First-principles data

Hg (I4/mmm) / optB88-vdW / density of states within about 0.4 eV of the Fermi level: 0.179 states/eV per atom / energy relative to the P6/mmm structure: -4.21 meV/atom
WMoN2 (P-3m1) / AM05 (remark: doubtful: the cells may differ in a second way, such as a distortion that only some of them made, so their differences needn't come from the stated change) / density of states within about 0.4 eV of the Fermi level: 0.463 states/eV per atom
In₈AgCuMn₂ (P422) / revTPSS / density of states within about 0.4 eV of the Fermi level: 0.481 states/eV per atom / largest spin moment on one atom: 3.380 μB
Mn3Co6Ga2Sn (P-3m1) / PBE (remark: doubtful) / density of states within about 0.4 eV of the Fermi level: 0.726 states/eV per atom / largest spin moment on one atom: 2.898 μB
Fe₃Mn₃HfSiGe₅ (P2), -1.6% (100) biaxial strain / r2SCAN / density of states within about 0.4 eV of the Fermi level: 0.491 states/eV per atom / spin polarisation near the Fermi level: -1.56 % / largest spin moment on one atom: 2.538 μB
Ti₂O₃ (P3̄1c) / PBE / density of states within about 0.4 eV of the Fermi level: 0.647 states/eV per atom / spin polarisation near the Fermi level: 10.37 % / largest spin moment on one atom: 0.223 μB / energy relative to the Pnma structure: 51.52 meV/atom
NiO (P4/nmm) / rev-vdW-DF2 / density of states within about 0.4 eV of the Fermi level: 0.862 states/eV per atom / highest zone-centre vibration of the computed cell: 607.4 cm⁻¹
Ni₃Pd₃Na₂Ge₄ (P6/mmm) / PBE / density of states within about 0.4 eV of the Fermi level: 0.387 states/eV per atom